Computed values

When Li<sub>2</sub>Ga<sub>22</sub>Ge<sub>3</sub> (P1, triclinic) (widely separated impurity pair) is calculated with LDA (remark: doubtful: it includes the strain energy of another functional's geometry), the energy of the pair relative to the two isolated defects is -0.351 eV.

We ran r2SCAN on the S<sub>O</sub> defect in Cs<sub>3</sub>IrO<sub>4</sub> (I4/mmm, tetragonal) (1 out of 16) and found that its calculated largest gap near E<sub>F</sub> is 0.380 eV and its calculated electronic gap between occupied and empty levels is 0.380 eV.

We ran vdW-DF3-opt2 on a Zr<sub>4</sub>NO(110) slab (I4<sub>1</sub>md, tetragonal) (thickness t = 8.0 Å) and found that its work function φ is 3.68 eV.

When Y<sub>2</sub>Nb<sub>16</sub>C<sub>9</sub> (R3m, rhombohedral) (widely separated impurity pair) is calculated with PET-OMat-S (machine-learned potential), the energy of the pair relative to the two isolated defects is -0.173 eV.